Computed values

With r2SCAN, we obtain for TaNiIrZn (space group I4̄m2, no. 119) a cohesive energy with spin-orbit coupling of 5.45 eV/atom.